compound & symmetry & theory & remark & result \\
\hline
tetragonal Ir2NiU & P4/mmm & r2SCAN & - & largest atomic moment 0.92 μB; magnetisation 0.07 T; size of the spin polarisation at Fermi level 82 % \\
orthorhombic SnLi2TeO6 & Pnn2 & HSE06 & without LO-TO splitting & highest zone-center phonon 798 cm-1 \\